According to r2SCAN, the (10-11) surface of Pd3Ag5 (R-3m) has a surface energy γ of 1.11 J/m2.

At the r2SCAN+rVV10 level, monoclinic Cu2HgSnTeSe3 (#8) shows a bulk modulus K of 60 GPa.

At the r2SCAN level, CaZnBi2 (I4/mmm) shows an average energy of a set of vacancies of 0.42 eV.

At the r2SCAN+rVV10 level, monoclinic Ag12Zn12In11NbSe36 (#8) shows an average volume per atom of 25.7 Å³ per atom.

At the r2SCAN level, the (100) surface plane of orthorhombic Mg2Rh3Sn (#65) shows a workfunction of 4.38 eV.

According to HSE06, trigonal MgBe2P2 (#164) has a calculated smallest valence-to-conduction band separation at the same k-point of 3.52 eV, a mass density of 2.44 g/cm³ and an energy above the convex hull of competing phases of -86 meV atom⁻¹.

At the r2SCAN+D4 level, triclinic ErPSe4 (#2) (remark: 4f moments left out) shows a magnetic moment of 0.00 μB per atom.

According to r2SCAN, the (110) surface plane of cubic CaMg12Cd3Te16 (#217) has a surface energy γ of 0.35 J/m2.